Calculations on the reaction O-H* + O-Ru(EtCp)* → (O)2Ru* + EtCpH (later ligand exchange; following O-H* + Ru(EtCp)(dmpd) → O-Ru(EtCp)* + Hdmpd; the grafted Ru is bonded to one O and one OH of the surface; dmpd = 2,4-dimethylpentadienyl) on amorphous SiO2 with 4.1×10¹⁴ OH/cm² (periodic surface cell, 1.45 nm²) with rev-vdW-DF2//r²SCAN+rVV10 (remark: r2SCAN+rVV10 missed its lab check on barriers; a spin crossing wasn't calculated; may be largely strain; one patch of a glass that a learned potential made) yield an activation barrier of 0.83 eV, a reverse barrier (from the adsorbed products) of 0.22 eV and an overall barrier (largest rise from any state to a later one, desorption included) of 4.22 eV.
With RPBE//r²SCAN+rVV10, we obtain for the etch step (*Si)2(*SiH)SiH + HCl(g) → (*Si)2SiHCl + *SiH2 (HCl breaking the Si-Si dimer bond; biaxially strained by +2%) on silicon (100) surface in the 2×1 reconstruction with one hydrogen atom at each end of every dimer (supercell cross-section 1.23 nm²) (remark: r2SCAN+rVV10 missed its lab check on barriers) an activation barrier (from the adsorbed state) of 1.53 eV, a transition-state energy (relative to the separated reactants) of 1.60 eV, a reverse barrier of 2.09 eV and an overall barrier (largest rise from any state to a later one) of 1.60 eV.